[r²SCAN] PdSiTi (#62), r2SCAN structure, axes b < a < c: Fermi velocity averaged over the Fermi surface = 2.38 ×10⁵ m/s
[LAK] Rb2SbBr6 (Fm-3m), r2SCAN structure (remark: without dispersion, so weakly bound layers or chains may lie too far apart): Fermi velocity averaged over the Fermi surface = 2.80 ×10⁵ m/s
[r²SCAN] Ag3O (#162), r2SCAN structure (remark: it has a gap, or nearly one, in some functional, so may be no metal): Fermi velocity averaged over the Fermi surface = 3.99 ×10⁵ m/s
[r²SCAN + SOC] PdHg (P213), r2SCAN structure: Fermi velocity averaged over the Fermi surface = 6.89 ×10⁵ m/s
[LAK] FeSi-type RhSn, r2SCAN structure: Fermi velocity averaged over the Fermi surface = 3.33 ×10⁵ m/s
[HSE] BPd2 (#58), r2SCAN structure, axes c < a < b: Fermi velocity averaged over the Fermi surface = 9.92 ×10⁵ m/s
[r²SCAN] CrB-type GeY, r2SCAN structure, axes c < a < b: Fermi velocity averaged over the Fermi surface = 5.59 ×10⁵ m/s
[HSE] half-Heusler CuMgSn, r2SCAN structure: Fermi velocity averaged over the Fermi surface = 12.3 ×10⁵ m/s
[HSE] Ge3Lu3Ru2 (#63), r2SCAN structure, axes a < b < c: Fermi velocity averaged over the Fermi surface = 4.33 ×10⁵ m/s
[LAK] WC-type niobium nitride, r2SCAN structure: Fermi velocity averaged over the Fermi surface = 3.20 ×10⁵ m/s
[r²SCAN + SOC] Nb4N5 (I4/m), r2SCAN structure: Fermi velocity averaged over the Fermi surface = 7.88 ×10⁵ m/s
[r²SCAN + SOC] Al4Ba7Ge9 (#42), r2SCAN structure, axes c < a < b: Fermi velocity averaged over the Fermi surface = 3.08 ×10⁵ m/s
[r²SCAN + SOC] AlCaPt (#62), r2SCAN structure, axes b < a < c: Fermi velocity averaged over the Fermi surface = 4.86 ×10⁵ m/s
[GGA-PBEsol] CuP2Y (#129), r2SCAN structure: Fermi velocity averaged over the Fermi surface = 10.0 ×10⁵ m/s
[r²SCAN + SOC] NaO4Pt3 (#223), r2SCAN structure: Fermi velocity averaged over the Fermi surface = 7.64 ×10⁵ m/s
[r²SCAN + SOC] AgMo6Se8 Chevrel phase, r2SCAN structure: Fermi velocity averaged over the Fermi surface = 1.48 ×10⁵ m/s
[r²SCAN + SOC] B2CoW2 (#71), r2SCAN structure, axes a < b < c: Fermi velocity averaged over the Fermi surface = 3.94 ×10⁵ m/s
[GGA-PBEsol] GaRhY (#62), r2SCAN structure, axes b < a < c: Fermi velocity averaged over the Fermi surface = 4.15 ×10⁵ m/s
[HSE] CaPdSn (Pnma), r2SCAN structure, axes b < a < c: Fermi velocity averaged over the Fermi surface = 7.38 ×10⁵ m/s
[HSE] La3Pd4Zn4 (#71), r2SCAN structure, axes a < b < c: Fermi velocity averaged over the Fermi surface = 5.64 ×10⁵ m/s
[GGA-PBEsol] ScPtP (Pnma), r2SCAN structure, axes b < a < c: Fermi velocity averaged over the Fermi surface = 3.78 ×10⁵ m/s
[GGA-PBEsol] Al3Ir (#194), r2SCAN structure: Fermi velocity averaged over the Fermi surface = 6.44 ×10⁵ m/s
[GGA-PBEsol] InSr (#43), r2SCAN structure, axes c < a < b: Fermi velocity averaged over the Fermi surface = 3.09 ×10⁵ m/s
[HSE] BaIn2Pt (#63), r2SCAN structure, axes a < c < b: Fermi velocity averaged over the Fermi surface = 7.17 ×10⁵ m/s
[HSE] monoclinic niobium ditelluride, r2SCAN structure, axes b < c < a (remark: without dispersion, so weakly bound layers or chains may lie too far apart): Fermi velocity averaged over the Fermi surface = 4.11 ×10⁵ m/s
[r²SCAN] Ge3Lu3Ni2 (#63), r2SCAN structure, axes a < b < c: Fermi velocity averaged over the Fermi surface = 4.52 ×10⁵ m/s
[r²SCAN + SOC] niobium monosulfide (#187), r2SCAN structure: Fermi velocity averaged over the Fermi surface = 6.21 ×10⁵ m/s
[r²SCAN] platinum ditelluride (#164), r2SCAN structure (remark: without dispersion, so weakly bound layers or chains may lie too far apart): Fermi velocity averaged over the Fermi surface = 6.14 ×10⁵ m/s
[LAK] In4LaNi (#63), r2SCAN structure, axes a < c < b: Fermi velocity averaged over the Fermi surface = 6.90 ×10⁵ m/s
[GGA-PBEsol] CaIn2Pd (#63), r2SCAN structure, axes a < c < b: Fermi velocity averaged over the Fermi surface = 7.24 ×10⁵ m/s
[HSE] gallium (#64), r2SCAN structure, axes a < c < b: Fermi velocity averaged over the Fermi surface = 14.0 ×10⁵ m/s
[HSE] CaCu2Si2 (#139), r2SCAN structure: Fermi velocity averaged over the Fermi surface = 10.1 ×10⁵ m/s